Calculated properties

Formula  System  Method  Remark  Result
amorphous Ga-Zn oxide (Ga:Zn = 1:5)  O atom (neighbours Zn at 1.92 Å (which has 4 O), Zn at 1.97 Å (4 O), Ga at 1.99 Å (5 O), Zn at 2.08 Å (4 O)), defect-free, quenched sample 1, 1 eV broadening, energy scale calibrated to ZnO's measured peak  r2SCAN with half a core hole  such values missed their lab check; a learned potential made the glass  O K-edge XAS peak position (5th of 5 peaks) 546.4 eV
amorphous In-Zn oxide (In:Zn = 1:1)  O atom (neighbours Zn at 1.92 Å (which has 4 O), In at 2.09 Å (6 O), In at 2.13 Å (5 O)), defect-free, quenched sample 7, 1 eV broadening, energy scale calibrated to ZnO's measured peak  r2SCAN with half a core hole  such values missed their lab check; a learned potential made the glass  O K-edge XAS peak position (5th of 5 peaks) 546.5 eV
amorphous In-Ga-Zn-O (In:Ga:Zn = 1:3:2)  O atom (neighbours Ga at 1.87 Å (which has 4 O), Zn at 2.02 Å (5 O), Zn at 2.04 Å (4 O)), sample 7, generated by quenching, no defect introduced, smeared by 1 eV, energy axis anchored to the peak position measured for ZnO  r2SCAN with a full core hole  such values missed their lab check; a learned potential made the glass  O K-edge XAS peak position (5th of 6 peaks) 544.3 eV; O K-edge XAS peak position (6th of 6 peaks) 547.1 eV
amorphous In-Ga-Zn-O (In:Ga:Zn = 3:1:1)  O atom (neighbours In at 2.07 Å (which has 5 O), In at 2.10 Å (6 O), In at 2.10 Å (5 O)), sample 5, generated by quenching, no defect introduced, smeared by 1 eV, energy axis anchored to the peak position measured for ZnO  r2SCAN with half a core hole  such values missed their lab check; a learned potential made the glass  O K-edge XAS peak position (5th of 6 peaks) 542.8 eV; O K-edge XAS peak position (6th of 6 peaks) 545.5 eV
amorphous InGaO_x (In/Ga = 1/2)  O atom (neighbours Ga at 1.94 Å (which has 5 O), In at 2.20 Å (6 O), In at 2.22 Å (5 O), In at 2.46 Å (5 O); 1.55 Å from the defect) at an O vacancy (charge 0; the missing O was bonded to 2 In and 1 Ga; nearest metals Ga at 1.6 Å, In at 1.7 Å, In at 2.7 Å, In at 2.9 Å and Ga at 3.4 Å), broadening of 1 eV, energy axis shifted so the ZnO peak matches experiment  r2SCAN with half a core hole  such values missed their lab check; a learned potential made the glass  O K-edge XAS peak position (5th of 5 peaks) 545.5 eV
amorphous In-Zn oxide (In:Zn = 1:2)  O atom (neighbours Zn at 1.93 Å (which has 5 O), Zn at 1.97 Å (4 O), Zn at 1.98 Å (4 O), Zn at 1.98 Å (4 O)), defect-free, quenched sample 3, 1 eV broadening, energy scale calibrated to ZnO's measured peak  r2SCAN with a full core hole  such values missed their lab check; a learned potential made the glass  O K-edge XAS peak position (5th of 5 peaks) 546.6 eV